NiAl (Pm-3m, cubic), atomic site-swapping disorder, S_LRO = 0.91, versus 1 for the ordered crystal and 0 for random site occupancy / LDA on PBEsol geometries / g(EF), electronic density of states per atom at the Fermi level: 0.40 states/(eV atom) / per-atom energy increase over the pristine crystal: 0.065 eV per atom
Au (Fm-3m, cubic), freestanding [111]-oriented nanowire, 0.47 nm in diameter,, 7-atom repeat unit / RPBE on rescaled r2SCAN geometries / g(EF), electronic density of states per atom at the Fermi level: 1.17 states/(eV atom)
Ru (P6_3/mmc, hexagonal), O atoms dispersed at random in the lattice interstices, 12.0 defects per 100 lattice sites / LDA on PBEsol geometries / g(EF), electronic density of states per atom at the Fermi level: 0.81 states/(eV atom)
Ir (Fm-3m), randomly placed interstitial N atoms, 12.0 per 100 lattice sites / LDA on PBEsol geometries / g(EF), electronic density of states per atom at the Fermi level: 0.91 states/(eV atom)
Mo (Im-3m, cubic), freestanding [110]-oriented nanowire, 1.27 nm in diameter,, 36-atom repeat unit / RPBE on rescaled r2SCAN geometries / g(EF), electronic density of states per atom at the Fermi level: 1.06 states/(eV atom)
TaN (P-6m2), randomly placed H atoms on N sites, 5.9 per 100 lattice sites, or 12% of the N sites / PBEsol / g(EF), electronic density of states per atom at the Fermi level: 0.23 states/(eV atom)
Rh (Fm-3m, cubic), C atoms dispersed at random in the lattice interstices, 5.8 defects per 100 lattice sites / PBEsol / g(EF), electronic density of states per atom at the Fermi level: 1.3 states/(eV atom)
Pt (Fm-3m, cubic), freestanding [110]-oriented nanowire, 1.72 nm in diameter,, 43-atom repeat unit / PBEsol / g(EF), electronic density of states per atom at the Fermi level: 1.86 states/(eV atom)
CuAl2 (I4/mcm), randomly placed interstitial H atoms, 2.9 per 100 lattice sites / PBEsol / g(EF), electronic density of states per atom at the Fermi level: 0.32 states/(eV atom)
amorphous Co80Si20, melt-quenched, begun with parallel moments / r2SCAN on PBEsol geometries (remark: this functional tends to overestimate metals' moments; a learned potential made the glass) / total DOS per atom at the Fermi energy: 0.77 states/(eV atom)
RuAl (Pm-3m, cubic), freestanding (111) thin film (t = 0.78 nm), 9 atomic planes, Al termination on each side, ordered Cl adsorption on the top surface at 6.5 atoms nm⁻² / r2SCAN / N(EF) per atom of the conductor: 0.493 states/(eV atom)
TiSi2 (Fddd), free-standing 0.21 nm thick (001) film, with a the shortest axis and c the longest, 1 atomic layer / r2SCAN (remark: magnetic here, unlike the bulk, perhaps spuriously) / g(EF), electronic density of states per atom at the Fermi level: 0.453 states/(eV atom)